First-principles data

## inverse perovskite Ti₃AlN
PBEsol results
formation energy per atom: -1.03 eV/atom

## indium bismuth arsenide (In₂BiAs) [I-42d]
r²SCAN+rVV10 results
magnetic moment per atom: 0.00 Bohr magnetons per atom

## zirconium telluride (Zr₅Te₆) [P-3m1], (11-21) surface
PBEsol results
workfunction: 4.02 eV

## AgCuCdSiTe4 [I-4]
r²SCAN results
r2SCAN phonon thermal conductivity in the a direction at 300 K from Boltzmann transport theory: 2.02 W/m-K
lattice thermal conductivity along the b axis at 300 K (BTE, r2SCAN): 2.02 W/m-K
κ_L,c(300 K) from DFT (r2SCAN) + phonon BTE: 2.00 W/m-K
phonon MFP at 50% of cumulative κ_L at 300 K from the Boltzmann transport equation with r2SCAN: 94.5 nm
directionally averaged lattice thermal conductivity κ_l at 300 K for a monoisotopic composition (Peierls–Boltzmann equation, r2SCAN): 2.04 W/m-K
four-phonon scattering rate of heat-carrying phonons normalized to their total rate at 300 K (Boltzmann equation, r2SCAN functional): 17.9 %

## yttrium hafnium nitride (YHf₂N₃) [P-3m1]
phonons alone in r²SCAN, at 300 K results
electron MFP at 300 K from r²SCAN: 7.1 nm

## monazite-type CaSO₄
r²SCAN results
magnetic moment per atom: 0.00 Bohr magnetons per atom

## calcium uranium nitride (Ca₃UN₄) [I4/mmm]
r²SCAN results
electronic dielectric permittivity ε_el (r2SCAN meta-GGA): 6.83

## copper magnesium selenide (CuMgSe₃) [C2/c]
r²SCAN results
magnetic moment per atom: 0.00 Bohr magnetons per atom

## magnesium vanadium oxide (Mg₄VO₅) [I4/m], temperature: 300, mass of: V, mass: 24.3
Boltzmann equation in r²SCAN+U, with V's mass set to 24.3 results
remark: without scattering by spins
lattice thermal conductivity along the b axis at 300 K (BTE, r2SCAN+U) with the atomic mass of one element modified: 39.20 W/m-K
κ_ph ∥ c (300 K, phonon BTE, r2SCAN+U, mass of one atomic species changed): 37.89 W/m-K

## ZrGeTe₃ [Pnma]
r²SCAN+rVV10 results
shear modulus of elasticity: 14 GPa
modulus of elasticity: 35 GPa

## bismuth rhenium oxide (BiReO₄) [Cmcm], (102) surface
r²SCAN results
surface energy σ: 1.03 J/m²

## AgInTeS [I2₁2₁2₁]
r²SCAN results
calculated density: 5.48 g/cm^3
decomposition energy ΔE_d (compound minus competing phases): 31 meV atom⁻¹
cohesive energy: 3.07 eV/atom

## K₂GeAs₂ [Ibam]
r²SCAN+rVV10 results
computed direct band gap: 1.17 eV

## chalcopyrite BeSiAs₂, (110) surface
r²SCAN results
ionization energy: 5.45 eV

## titanium silicide (Ti₃Si₂) [P4/mbm]
optB86b-vdW results
magnetic moment per atom: 0.00 Bohr magnetons per atom

## manganese iron germanide (Mn₄FeGe) [C2/m]
r²SCAN results
formation energy per atom: -0.08 eV/atom

## yttrium silicide (Y₂Si₃) [Imm2], (103) surface
r²SCAN results
surface energy σ: 0.87 J/m²

## Zn3In2Te6 [R3]
r²SCAN+U results
calculated density: 5.57 g/cm^3
decomposition energy ΔE_d (compound minus competing phases): 19 meV atom⁻¹

## LiCr(CO₃)₂ [R-3], temperature: 300, grain: 20
Boltzmann equation in PET-OMat, on a structure that the potential relaxed and DFT didn't results
remark: without scattering by spins
direction-averaged lattice thermal conductivity at 300 K from the phonon BTE with a machine-learning interatomic potential: 6.30 W/m-K
lattice thermal conductivity (LTC) along the highest-LTC direction, MLFF-based BTE, 300 K: 8.26 W/m-K
lowest principal lattice thermal conductivity (LTC) at 300 K from a phonon BTE calculation with a machine learning potential (MLP): 2.38 W/m-K
ratio of κ_L along the most conductive direction to that along the least conductive at 300 K (Boltzmann transport, ML interatomic potential): 3.48
directionally averaged lattice thermal conductivity κ_L of the isotopically pure crystal at 300 K from the phonon BTE with an ML potential: 6.34 W/m-K
phonon thermal conductivity along a at 300 K from the BTE with MLIP force constants: 8.26 W/m-K

## intermetallic Ag₈In [I4/mmm]
r²SCAN results
bulk modulus K: 99 GPa

## In2GeSe [I-42d], start: r²SCAN
G0W0's levels and their symmetry (from r²SCAN, with HSE06's spin-orbit coupling) results
class margin from G₀W₀ quasiparticle energies: 0.32 eV
E_inv (G0W0, negative for inverted bands): 0.32 eV

## Cd4ZnSe5 [R3m]
Boltzmann equation in r²SCAN results
r2SCAN BTE coherent share of κ_lat at 300 K: 2.77 %
κ_L anisotropy (max/min) at 300 K from the r²SCAN phonon BTE: 1.00
smallest principal value of the lattice thermal conductivity tensor at 300 K from the Boltzmann transport equation with r²SCAN: 4.51 W/m-K
average phonon linewidth-to-frequency ratio at 300 K from the Boltzmann transport equation with r2SCAN: 2.54 %
r2SCAN direction-averaged lattice thermal conductivity κ_L at 300 K: 4.51 W/m-K

## delta-WN [P-6m2]
PBEsol results
computed energy band gap: 0.00 eV

## barium oxide (BaO₂) [Pa-3]
r²SCAN results
electronic dielectric permittivity ε_el (r2SCAN meta-GGA): 3.25